First-principles data

When ordered Mg$_{0.5}$Zn$_{0.5}$O (#15) is calculated with r²SCANh (remark: doubtful: it includes the strain energy of another functional's geometry), the energy relative to the C2/m ordering is 0.002 meV/atom.